{"formula": "chalcopyrite copper aluminum diselenide", "xc": "PBE+D3(BJ)", "formation energy [eV atom⁻¹]": -0.53}
{"formula": "InAlSc2N4", "sg": "Pmmm", "xc": "B3LYP", "remark": "doubtful: it includes the strain energy of another functional's geometry", "Sc3InN4–Al3InN4 mixing energy (Pmmm endmembers as reference) [meV atom⁻¹]": 45.39}
{"formula": "GeHf2O6", "sg": "C222", "xc": "MACE-MPA-0 (machine-learned potential)", "average volume per atom [Å³/atom]": 22.2}
{"formula": "AlMg2B6", "sg": "P6/mmm", "case": "neutral interstitial nitrogen (N_{i}), 36-atom cell, from the pure elements", "xc": "DFT (PBEsol)", "E_f [eV]": 1.21}
{"formula": "Bi2Mg2Ca(11-20) surface", "sg": "P-3m1", "case": "9.6 Å film", "xc": "PET-OMAD-S (machine-learned potential)", "surface formation energy [J m-2]": 0.57}
{"formula": "Ga3P2As", "sg": "P3m1", "case": "(11-20) surface, 7.8 Å film", "xc": "DFT (r2SCAN)", "remark": "doubtful: it includes the strain energy of another functional's geometry", "surface formation energy [J m-2]": 0.82}
{"formula": "Sb4SSe3Te2", "sg": "Cm", "case": "nanosheet, 1 layer", "xc": "rev-vdW-DF2", "remark": "doubtful", "effective mass of electrons [m_e]": 0.11}
{"formula": "GaAl3Sb4", "sg": "Amm2", "xc": "PET-OMat-S (machine-learned potential)", "average volume per atom [Å³/atom]": 30.2}
{"formula": "tungsten triselenide", "sg": "P4/ncc", "xc": "DFT-LDA", "remark": "doubtful: it includes the strain energy of another functional's geometry", "formation energy [eV atom⁻¹]": -0.03}
{"formula": "BaSrCaReS6", "sg": "I-4", "xc": "DFT (PBEsol)", "remark": "doubtful: the average over energy may be far from the value at the Fermi level itself, and can even change the other way", "electronic DOS in a window of about ±0.4 eV centered on the Fermi energy [states/eV per atom]": 0.485}
{"formula": "AlGaIn2N4", "sg": "Pm", "case": "substitutional arsenic impurity at the nitrogen site (AsN) (site 4 of 4), 1 in 16", "xc": "DFT (r2SCAN)", "calculated widest band gap in the vicinity of the Fermi level [eV]": 0.976, "calculated highest occupied to lowest unoccupied eigenvalue gap [eV]": 0.976}
{"formula": "chromium silicon telluride", "sg": "R-3", "case": "substitutional gallium impurity at the silicon site (GaSi), 1 in 6", "xc": "PBE+D3(BJ)", "remark": "doubtful: the moment doesn't fit the electron count, so bands are partly filled on this k-mesh", "total magnetic moment per cell [Bohr magnetons]": 18.12, "max. atomic spin moment m_s [Bohr magnetons]": 2.835}